Computed values

DFT (PBEsol) gives Co3MoW2 (Pmm2, no. 25) (+2.4% biaxial strain parallel to (010)) a density of states within about 0.2 eV of the Fermi energy of 1.188 states/eV per atom and a mean in-plane stress (negative in compression) of 5.330 GPa.
rMS-RPBEl predicts that BiY (Pm-3m, no. 221) has a density of states within about 0.2 eV of the Fermi energy of 1.033 states/eV per atom.
r2SCAN+rVV10 gives Pt2TiSe3Te3 (P3m1, no. 156) a density of states within about 0.2 eV of the Fermi energy of 0.358 states/eV per atom.
r2SCAN meta-GGA gives Fe2YC6 (P-31m, no. 162) (remark: doubtful: the cell's symmetry or starting geometry may have kept it from a lower structure) a density of states within about 0.2 eV of the Fermi energy of 0.473 states/eV per atom.
DFT-LDA gives BaSrHg2P2 (P-3m1) a density of states within about 0.2 eV of the Fermi energy of 0.540 states/eV per atom, a G_VRH of 31.41 GPa, an aggregate Young's modulus Y (VRH) of 80.99 GPa, a C11 of 120.3 GPa, a C12 of 41.57 GPa and a C13 of 50.41 GPa.
TASK predicts that In3Se4 (R-3m, no. 166) (uniaxial [1-100] strain of -3.6%) has a density of states within about 0.2 eV of the Fermi energy of 0.144 states/eV per atom.
SCAN gives Mg7Ga (P-6m2) (on the lattice of Mg7Sn) (remark: doubtful) a density of states within about 0.2 eV of the Fermi energy of 0.383 states/eV per atom.
BEEF-vdW predicts that NiCo2Mo3Si3 (P3m1, no. 156) has a density of states within about 0.2 eV of the Fermi energy of 0.652 states/eV per atom.
DFT (PBEsol) gives YbCo2Ga2 (I4/mmm) (-2% biaxial strain in the (001) plane) (remark: doubtful: the average over energy may be far from the value at the Fermi level itself, and can even change the other way) a density of states within about 0.2 eV of the Fermi energy of 2.111 states/eV per atom.
PBEsol+SOC predicts that YCoC (P42/mmc) has a density of states within about 0.2 eV of the Fermi energy of 0.747 states/eV per atom, a highest spin moment of any atom of 0.399 Bohr magnetons and a largest magnitude of the atomic orbital moment μL of 0.013 Bohr magnetons.
SCAN+rVV10 predicts that Cr3Pd (Pm-3n) (on the lattice of V3Pd) (remark: doubtful) has a density of states within about 0.2 eV of the Fermi energy of 0.709 states/eV per atom.
r2SCAN+rVV10 predicts that Ni2Mo2W (I4mm, no. 107) has a density of states within about 0.2 eV of the Fermi energy of 0.325 states/eV per atom.